DFT results

crystal  case  functional  remark  activation energy of diffusion [eV]
added chlorine atom in amorphous Ru72B28  single amorphous cell, rate-limiting saddle of the minimum-barrier percolation path, nearby Ru at 2.16, 2.16, 2.19 and 2.67 Å, without ZPE correction  RPBE on rescaled r2SCAN geometries  not checked against measurements; a most stable site has a host atom moved to another place, and a lower one may have been missed; one hop may have a higher saddle; for H in metallic glasses such barriers are mostly above the measured ones; a learned potential made the glass  2.63
added sulfur atom in amorphous Ta2N  in one cell, at the highest saddle of the easiest endless path, with nearby atoms Ta 2.23, Ta 2.26, Ta 2.30, Ta 2.53, Ta 2.68 Å away, without zero-point energy  RPBE on rescaled r2SCAN geometries  not checked against measurements; a most stable site has a host atom moved to another place, and a lower one may have been missed; for H in metallic glasses such barriers are mostly above the measured ones; a learned potential made the glass  4.41
added fluorine atom in amorphous Ru72B28  in one cell, at the highest saddle of the easiest endless path, with nearby atoms B 1.89, Ru 2.11, Ru 2.22, Ru 2.27, Ru 2.28 Å away, without zero-point energy  r²SCAN  not checked against measurements; a most stable site has a host atom moved to another place, and a lower one may have been missed; for H in metallic glasses such barriers are mostly above the measured ones; a learned potential made the glass  2.59
an extra B atom in amorphous Ta2N  in one cell, at the highest saddle of the easiest endless path, with nearby atoms N 2.13, Ta 2.15, Ta 2.19, Ta 2.26, Ta 2.31, Ta 2.63 Å away, without zero-point energy  RPBE on rescaled r2SCAN geometries  not checked against measurements; a site's energy may be too low, if the glass itself settled; a most stable site has a host atom moved to another place, and a lower one may have been missed; for H in metallic glasses such barriers are mostly above the measured ones; a learned potential made the glass  3.59